Simulation summary

crystal & symmetry & case & functional & remark & result \\
\hline
single Sn atom on freestanding 1T-PtSe$_{2}$ monolayer with two Se vacancies at nearest sites on opposite faces & - & - & r²SCAN+rVV10 & this method missed its lab check; may not be converged & binding energy (at its deepest site, against the free atom, positive if bound) 4.38 eV; energy relative to the free atom (at the transition state for passing through) -3.02 eV; energy relative to bulk Sn (at its deepest site) -0.99 eV; energy relative to bulk Sn (at the transition state for passing through) 0.37 eV; energy relative to an adatom on the pristine sheet (at its deepest site) -2.75 eV; energy relative to an adatom on the pristine sheet (at the transition state for passing through) -1.40 eV \\
H-covered Si(001)-2×1, strained by −3.0% in its plane & - & reaction GeH4(g) + H* → GeH3* + H2(g) (exchange with a surface group; the two bonds swap partners) at a surface Si atom, 2.22 nm² cell & HSE06-D3(BJ)//r²SCAN+rVV10 & not checked against measurements; a lower path may exist & activation barrier (from the adsorbed state) 2.60 eV; transition-state energy (relative to the separated reactants) 2.33 eV; reverse barrier (from the adsorbed products) 2.81 eV; overall barrier (largest rise from any state to a later one, desorption included) 2.60 eV \\
Al(hfac)(CH3) adsorbed on Cu(111) & - & hfac: hexafluoroacetylacetonate & RPBE//rev-vdW-DF2 & the same calculation in rev-vdW-DF2 missed its lab check & formation energy (against Al(s), CH4(g), H2O(g), HF(g) and H2(g)) 10.63 eV \\
TiN & Fm-3m & free-standing 0.64 nm thick (100) film, 3 atomic layers, with 5.6 H atoms/nm² adsorbed in an ordered layer on the top face, 300 K, current along [011] & RPBE on rescaled r²SCAN geometries & not checked against measurements & ballistic conductance per width (Fermi level shifted by -0.2 eV) 7.40 G₀/nm; ballistic conductance per width (Fermi level shifted by -0.1 eV) 7.29 G₀/nm; ballistic conductance per width (Fermi level shifted by +0.1 eV) 7.88 G₀/nm; ballistic conductance per width (Fermi level shifted by +0.2 eV) 9.26 G₀/nm \\